Simulation summary

At the rev-vdW-DF2//r²SCAN+rVV10 level, the reaction In* + 3 F* + 3 HCl(g) → In vacancy + InCl3(g) + 3 HF(g) at a top In atom (originally bonded to 3 O and 3 F) on fluorine-terminated bixbyite-type In2O3(111) with a F surface density of 3.4 nm⁻² (1.78 nm² cell) (remark: r2SCAN+rVV10 missed its lab check on which materials etch) shows an overall reaction energy per atom removed of 3.78 eV.
At the r²SCAN+rVV10 level, one Ni atom on free-standing graphene with a six-atom hole (one ring) whose 6 rim atoms are replaced by N (where it lands) (remark: this method missed its lab check) shows a d⊥ from the sheet mid-plane of 0.00 Å.